Calculated properties

formula & case & theory & remark & transition level above valence band of amorphous InGaZn4O7 (+2/0) [eV] \\
\hline
Ge on Hf's site near the interface of amorphous HfO2 on amorphous InGaZn4O7 & 1.1 Å into the amorphous HfO2 from interface 1, at a site bonded to 5 O & DFT-r2SCAN & one site in one model; the glass itself may hold the carrier; includes a wider rearrangement of the stack; involves a charge at which the stack's own anions bond to each other; the same calculation in HSE06 missed its lab check & 0.21 \\